Simulation summary

Zr₅SnN₈ (#166)
functional: MACE-MPA-0 (machine-learned potential)
average volume per atom: 14 A^3/atom